First-principles data

compound & symmetry & case & method & remark & result \\
\hline
YScCu$_{2}$ & P4/mmm & - & r2SCAN+D3(BJ) & - & formation energy per atom -0.24 eV/atom \\
RbAg$_{2}$CuS$_{2}$ & I4/mmm & - & DD-r2SCANH & - & calculated direct gap E$_{g}$,dir 2.453 eV \\
ZnO & P6$_{3}$mc & biaxially strained by +1% in the (11$\bar{2}$0) plane, cell otherwise fixed & DFT-PBEsol & - & lowest zone-center optical phonon frequency (negative if imaginary) 30.65 1/cm \\
CdHgZnTe$_{3}$ & Imm2 & - & PET-OMAD-S (machine-learned potential) & without LO-TO splitting & highest-frequency Γ mode without LO–TO splitting 174 1/cm \\
BaPbLu$_{4}$O$_{8}$ & Amm2 & under biaxial strain of -1.5% in the (001) plane & DFT (r2SCAN) & - & lattice parameter a 11.05 Å; b 3.295 Å; unit-cell parameter c 11.13 Å; volumetric mass density 9.603 g cm⁻³; average nearest-neighbor distance 2.243 Å; shortest bond length from Pb to its first coordination sphere 2.405 Å \\
In2Al4P3As3 & P3m1 & +2% biaxial strain in the (0001) plane & PET-OMAD-S (machine-learned potential) & without LO-TO splitting & highest-frequency Γ mode without LO–TO splitting 439 1/cm \\
HfNbC2 & R-3m & - & DFT (r2SCAN) & - & lattice parameter a 3.217 Å; unit-cell parameter c 15.81 Å; volumetric mass density 10.38 g cm⁻³; average nearest-neighbor distance 2.267 Å; shortest bond length from C to its first coordination sphere 2.256 Å; largest C–ligand distance in the first coordination shell 2.299 Å \\
LuCoPO & P4/nmm & under biaxial strain of +1.5% in the (001) plane & PBEsol+DMFT & - & maximum long-time d-shell magnetic moment in the paramagnetic phase 0.277 μB; largest instantaneous d-electron local moment 1.402 μB; effective mass enhancement 1.510 \\
Ga$_{3}$AlP$_{2}$Sb$_{2}$ & Amm2 & - & DFT (r2SCAN) & - & hole effective mass (harmonic mean over directions) 0.157 mₑ \\
HfV$_{3}$Si$_{2}$C$_{6}$ & P3m1 & - & SOGGA11 & - & DOS within ~0.4 eV of E$_{F}$ 0.539 states/eV per atom \\
BaCdAl & I4/mmm & - & PET-OMAD-S (machine-learned potential) & - & atomic volume 29.9 Å3/atom \\
AgCuZnSiSe4 & I-4 & - & PET-OMat-S (machine-learned potential) & - & bulk modulus K 56 GPa \\
Na$_{2}$AlGaS$_{4}$ & I$\bar{4}$ & - & PET-OMAD-S (machine-learned potential) & without LO-TO splitting & highest-frequency Γ mode without LO–TO splitting 443 1/cm \\
HgTl2PbCl4 & C2/m & -3% biaxial strain in the (100) plane & hybrid DFT (HSE06) & - & calculated direct gap E$_{g}$,dir 3.103 eV \\
rhombohedral Al$_{4}$C$_{3}$ & R$\bar{3}$m & under uniaxial strain of +1.2% in the [11$\bar{2}$0] direction & DFT-PBEsol & - & lowest zone-center optical phonon frequency (negative if imaginary) 167.2 1/cm; Tr(κ$_{L}$)/3 at 300 K 23.52 W m-1 K-1; phonon thermal conductivity κ$_{ph}$ in the plane normal to c at 300 K 24.00 W m-1 K-1; κ$_{L}$ along the c axis at 300 K 22.56 W m-1 K-1; isotopically pure lattice thermal conductivity κ$_{pure}$ at 300 K, averaged over x, y and z 23.56 W m-1 K-1 \\
WRuNi$_{2}$ & P4/mmm & - & hybrid DFT (HSE06) & - & DOS within ~0.2 eV of E$_{F}$ 0.527 states/eV per atom; G$_{Hill}$ 135.2 GPa; polycrystalline Young's modulus (Hill) 351.7 GPa; ΔE relative to I$\bar{4}$m2 19.54 meV per atom; polycrystalline Poisson's ratio ν (Hill average) 0.301; isotropic aggregate V$_{P}$ 5.924 km s⁻¹ \\